DFT results

| Crystal | Case | Theory | Remark | Change in arsenic 3d binding energy from its perfect-crystal value [eV] |
|---|---|---|---|---|
| GaAs | C_As defect, charge -1, atom: As with 4 Ga at 2.45 to 2.52 Å, 3.9 Å from the defect | PBEsol ΔSCF on r2SCAN geometries | such values missed their lab check; one k-point can split like atoms by about 0.3 eV | -0.27 |